We ran r2SCAN on Nb-substituted SnO2 (P42/mnm, 2.08% of the Sn sublattice, dopant concentration 5.7×10²⁰ cm⁻³) (periodic array of neutral dopants, at the undoped r2SCAN lattice, no spin-orbit coupling) (remark: not checked against measurements; dopant states pin the Fermi level, so the carrier count is an estimate) and found that its mean energy of the second-lowest Nb d level in the conduction band (above the valence band edge) is 2.71 eV, its bottom of the second-lowest Nb d level in the conduction band (above the valence band edge) is 2.68 eV, its top of the second-lowest Nb d level in the conduction band (above the valence band edge) is 2.72 eV, its filling of the second-lowest Nb d level in the conduction band is 1 % and its share on Nb of the second-lowest Nb d level in the conduction band is 70 %.